formula & symmetry & system & theory & remark & result \\
\hline
MgSiCo$_{2}$ & Fm$\bar{3}$m, No. 225 & - & MS1 & - & calculated energy band gap 0.00 eV \\
AuFe$_{2}$Nb$_{3}$ & P4/mmm, No. 123 & - & PET-OMat-S (machine-learned potential) & - & average volume per atom 15.5 Å^3/atom \\
V$_{2}$Nb$_{2}$Ti$_{3}$N$_{7}$ & R3m, No. 160 & biaxially strained by +1.5% in the (0001) plane & PBEsol & - & average volume per atom 9.6 Å^3/atom \\
OsHBr$_{2}$Cl$_{4}$ & C2/m, No. 12 & biaxially strained by -3% in the (100) plane & Hartree-Fock & - & largest local spin magnetic moment μ$_{spin}$ 2.924 Bohr magnetons \\
Y2S2Te & P-3m1 & - & mTASK & - & electron band mass 0.55 m_0 \\
Ni$_{2}$B$_{3}$ & P6$_{3}$/mmc, No. 194 & - & HSE06 & - & E$_{f}$ 0.12 eV atom⁻¹ \\
Pd9Ni2Au & P4/mmm & at 12 GPa & PBEsol & - & magnetic moment 0.26 μB/atom \\
Hf3Pt2CoAl3 & P-62m & - & PBEsol & - & calculated energy band gap 0.00 eV \\
Sc$_{2}$Sr$_{2}$O$_{5}$ & C2/m, No. 12 & - & r²SCAN & - & unit cell dimension a 11.50 angstrom; b-axis lattice constant 4.163 angstrom; c lattice constant 6.129 angstrom; calculated density 4.299 g/cm³; mean nearest-neighbour (NN) spacing 2.122 angstrom; ∠(a, c) of the conventional cell 114.7 deg \\
ordered TaVSi$_{2}$As$_{1.5}$P$_{0.5}$ & I4mm, No. 107 & - & HSE06 & - & N(E) within ~0.4 eV of E$_{F}$ 0.168 states/eV per atom \\
Sr4AuZn3 & Pmm2 & -1% biaxial strain in the (001) plane & r²SCAN & - & N(E) within ~0.2 eV of E$_{F}$ 0.732 states/eV per atom; E$_{strain}$ 0.721 meV atom⁻¹; average in-plane normal stress (+ tensile, − compressive) -0.421 GPa \\
In2SiSTe2 & P3m1 & - & r2SCAN+SOC & - & N(E) within ~0.2 eV of E$_{F}$ 0.235 states/eV per atom \\
Fe4Co6NiPd5 & P-1 & - & HSE06 & doubtful: it includes the strain energy of another functional's geometry & E$_{f}$ -0.15 eV atom⁻¹ \\
ordered W$_{0.25}$Mo$_{0.75}$N & C2/m, No. 12 & -1% uniaxial deformation along [001] & PBEsol & - & N(E) within ~0.2 eV of E$_{F}$ 0.442 states/eV per atom; E$_{strain}$ 1.716 meV atom⁻¹; applied uniaxial stress (σ > 0 for tension) -5.329 GPa \\
Al5B2P5As2 & Imm2 & - & AK13 & - & hole effective mass m$_{h}$* harmonically averaged over directions 0.529 m_0 \\
ordered ZrS$_{0.25}$Se$_{1.5}$Te$_{0.25}$ & Cm, No. 8 & - & r2SCAN+D3(BJ) & - & calculated energy band gap 0.18 eV \\
CdGeCl$_{4}$ & C2/m, No. 12 & using the CdGeBr$_{4}$ cell parameters & HSE06 & - & calculated smallest direct gap 4.386 eV \\
GeW$_{4}$Se$_{10}$ & P$\bar{3}$m1, No. 164 & - & MGGAC & - & N(E) within ~0.4 eV of E$_{F}$ 0.403 states/eV per atom \\
Ga$_{5}$Te$_{6}$ & C2/m, No. 12 & - & PBEsol & - & elastic Debye temperature θ$_{D}$ 226.9 K \\
ordered CuGaS$_{0.5}$Se$_{1.5}$ & P1, No. 1 & - & r²SCAN & - & calculated density 5.295 g/cm³; mean nearest-neighbour (NN) spacing 2.345 angstrom; unit cell dimension a 6.730 angstrom; b-axis lattice constant 6.730 angstrom; c lattice constant 7.834 angstrom; mean bond length between the Ga site and its 4 nearest neighbours 2.398 angstrom \\
Sc$_{2}$S$_{2}$Te & Immm, No. 71 & - & WC & - & average volume per atom 24.4 Å^3/atom \\
Y$_{4}$La & I4/m, No. 87 & - & PBEsol & - & E$_{f}$ 0.03 eV atom⁻¹ \\
PtU$_{2}$C$_{2}$ & I4/mmm, No. 139 & - & PBEsol & - & average volume per atom 15.0 Å^3/atom \\
C3H20N4S10 & Fmm2 & - & MGGAC & - & calculated energy band gap 1.98 eV \\
RuCr$_{3}$Mo$_{2}$Mn$_{2}$ & Pmmm, No. 47 & - & PBEsol & doubtful & bulk modulus K 201 GPa \\
Cu$_{2}$Co$_{2}$MoTi$_{3}$ & P4mm, No. 99 & - & SevenNet-l3i5 (machine-learned potential) & without LO-TO splitting & highest optical phonon frequency at Γ 289 cm⁻¹ \\
Sc$_{4}$GaC$_{2}$Bi & P$\bar{6}$m2, No. 187 & using the Sc$_{4}$GaC$_{2}$Sb cell parameters & HSE06 & - & bulk modulus K 109 GPa \\
C$_{10}$H$_{2}$CuF$_{12}$O$_{4}$ & P$\bar{1}$, No. 2 & at 2 GPa & optB86b-vdW & - & largest local spin magnetic moment μ$_{spin}$ 0.564 Bohr magnetons \\
BiHg$_{2}$BaSb & P2$_{1}$/m, No. 11 & - & PET-OMat-S (machine-learned potential) & - & average volume per atom 33.2 Å^3/atom \\
Au4CuBi4 & I-42m & - & HSEsol & - & average volume per atom 23.3 Å^3/atom \\
BiMgKI$_{6}$ & P312, No. 149 & biaxially strained by +1.5% in the (0001) plane & r²SCAN & doubtful & electron band mass 1.11 m_0 \\
BiCuCa & F$\bar{4}$3m, No. 216 & - & SOGGA & - & N(E) within ~0.2 eV of E$_{F}$ 0.079 states/eV per atom; arithmetic mean of the Voigt and Reuss shear moduli 35.32 GPa; VRH-averaged elastic modulus E 87.53 GPa; E − E(P63/mmc) 4.58 meV atom⁻¹; Poisson's ratio (Voigt–Reuss–Hill average) 0.239; polycrystalline longitudinal elastic wave velocity v$_{l}$ 3.740 km/s \\